Al(CH3CH(CH2)CH3)2(dmap) adsorbed on Al-terminated Ni2Al3(10-11), dmap: 1-dimethylamino-2-propoxide by rev-vdW-DF2 (remark: this method missed its lab check on binding energies) → ΔG of adsorption at 200 °C and a pressure of 10 Pa, harmonic adsorbate model -0.46 eV, ΔG of adsorption at 300 °C and a pressure of 10 Pa, harmonic adsorbate model -0.15 eV, ΔG of adsorption at 400 °C and a pressure of 10 Pa, harmonic adsorbate model 0.17 eV
a bilayer of PtSSe (S-Pt-Se from the bottom) on GaS in AbbA CaB stacking, sites lettered from the bottom, anions in capitals, strained to a common lattice by rev-vdW-DF2 with spin-orbit coupling (remark: not checked against measurements) → VBM relative to the vacuum level above (at 0.25 of the way from Γ to K) -5.347 eV, share of the VBM partial charge density in layer 1 from the bottom 38 %, share of the VBM partial charge density in layer 2 from the bottom 62 %, conduction band minimum at 0.76 of the way along Γ–K relative to the top vacuum level -4.327 eV, layer 1 contribution to the CBM (layers counted from the bottom) 1 %, layer 2 contribution to the CBM (layers counted from the bottom) 99 %
the reaction SiH3CH3* → SiH2CH3* + H* on Si-terminated PtSi(011) (axes b < a < c) precovered with 3.8 CH2CHCH2 per nm², 1.58 nm² cell by rev-vdW-DF2 (remark: not checked against measurements) → ΔE_rxn (species adsorbed separately) -0.41 eV
Cu self-diffusion along the coincidence interface of Cu(111) with Ti-terminated TiN(111), near-coincidence 4:3 cell, rotated through 30°, TiN layer under -2.4% and -2.4% in-plane strain by r²SCAN (remark: this method missed its lab check; an idealized interface) → v_Cu migration energy, [-101] direction 0.40 eV, v_Cu migration energy, [1-21] direction 0.40 eV, Cu self-interstitial migration energy along [-101] 0.05 eV, Cu self-interstitial migration energy along [1-21] 0.05 eV
rock salt ZnO with Sc on 12.5% of the cation sites and compensating vacancies on 6.25% of the cation sites, stress-free, one quasi-random Zn39Sc6O48 cell by HSE06 on r²SCAN+rVV10 geometries (remark: this method missed its lab check) → computed band gap (counting any defect levels) 3.31 eV
reaction Al(N(CH3)2)3I* → Al(N(CH3)2)3* + I* on Al-terminated D023-ZrAl3(110) by rev-vdW-DF2 (remark: this method missed its lab check) → forward barrier E_a,fwd, referenced to the adsorbed reactant 0.55 eV
zinc-blende GaP [F-43m], Te on P's site next to a vacancy of Ga, charge -1, spin 1/2, about Cs symmetry, nucleus: P with 4 Ga at 2.36 to 2.38 Å, 3.79 Å from the atom with the most spin, mean of 2 alike by PBEsol on HSE06 geometries (remark: the isotropic part lacks core polarization; in a test radical the isotropic part was over 25% off the all-electron value) → ³¹P Fermi contact hyperfine constant 35.4 MHz, anisotropic part of the ³¹P hyperfine tensor, (A∥ − a_iso)/2 18.2 MHz
adsorbed Ti monomer on compressively strained Pt(111) (3%, biaxial) by r²SCAN+rVV10 (remark: the program warned about an electronic state) → shortest distance to an Pt atom at the most stable adsorption site 2.32 Å, height above the topmost atom of the clean surface at the most stable adsorption site 1.78 Å, Bader charge at the preferred adsorption site 1.46 e, absolute value of the Hirshfeld-projected spin moment on the adatom, most stable site 0.00 Bohr magnetons, hcp-site energy referenced to the fcc site -0.010 eV
gaseous LiCp, name: (cyclopentadienyl)lithium by binary-encounter-Bethe (BEB) theory on G0W0 levels//ωB97X-D3(BJ) (remark: not checked against measurements) → total electron impact ionisation cross-section at 70 eV 14.6 Å², total electron impact ionisation cross-section at 100 eV 13.9 Å², total electron impact ionisation cross-section at 200 eV 10.7 Å², total electron impact ionisation cross-section at 500 eV 6.18 Å², total electron impact ionisation cross-section at 1000 eV 3.72 Å²
the reaction Mo(PhEt)2* → Mo(PhEt)* + PhEt* on Mo(110) precovered with 4.6 NH per nm², 1.75 nm² cell, PhEt: ethylbenzene by harmonic transition-state theory on RPBE//rev-vdW-DF2 (remark: the path may rise further; only an estimate, as no saddle converged; may be too fast, as any rise to the separated fragments isn't counted; the reactant is unbound in this method, so this means little) → lg(k_fwd/s⁻¹) at 200 °C -1.0, lg(k_fwd/s⁻¹) at 300 °C 1.3, lg(k_fwd/s⁻¹) at 400 °C 3.0
Al3Ti [I4/mmm, #139], vacancy–carbon complex (V_Al–C_i), Al vacancy at Wyckoff 2b, D0_22 structure by LAK + defect scattering theory (remark: not checked against measurements; another form has nearly the same energy) → Δρ_0,avg/c in the dilute limit 13.3 μΩ cm per at.%
monoclinic ZrO2, nitrogen–magnesium complex (N_O–Mg_Zr), charge +2, spin 1/2, on the O site with 3 Zr at a mean 2.09 Å, about C1 symmetry, nucleus: Zr with 7 O at 2.04 to 2.47 Å, 3.54 Å from the atom with the most spin by DD-PBE0 on HSE06 geometries (remark: the isotropic part is numerically unsure by about 3 MHz; the isotropic part lacks core polarization) → isotropic component of the ⁹¹Zr hyperfine tensor -4.55 MHz
TiC [Fm-3m, #225], iridium on the titanium site by RPBE on r²SCAN geometries (remark: not checked against measurements) → dissolution energy of Ir with elemental bulk Ir and Ti as reference states 3.53 eV
diamond cubic Si [Fd-3m], Au on Si's site next to Te on Si's site, charge +1, spin 1, about C3v symmetry, nucleus: Si with 4 Si at 2.32 to 2.36 Å, 3.69 Å from the atom with the most spin, mean of 3 alike by r²SCAN on HSE06 geometries (remark: the ground state is unsure) → N↑ − N↓ in the atom's Voronoi cell 0.007 electrons
the reaction Al(C2H5)F* → AlF* + C2H5* on Al/Ru-terminated RuAl(110) by rev-vdW-DF2 → aluminum-carbon distance in the activated complex (bond being broken) 3.20 Å, TS imaginary mode frequency with a frozen slab (absolute value) 178 1/cm, net Bader charge of the adsorbate at the transition state 0.53 e, ZPVE correction to the forward barrier height -0.05 eV
Si-doped, O-deficient polar orthorhombic Pca2_1 Hf0.5Zr0.5O2 with Si on 3.12% of cation sites and uncompensated vacancies on 3.12% of O sites, 0 GPa, one Zr16Hf15SiO62 quasirandom supercell, spatially uniform +P to −P switching, tetragonal pathway by DFT-LDA (remark: not checked against measurements) → barrier height for polarization switching 39.8 meV per formula unit, relative energy of the reversed state (initial state = 0, dopants not redistributed) 18.7 meV per formula unit, P_sp (half the switching charge along c) 55.1 μC/cm²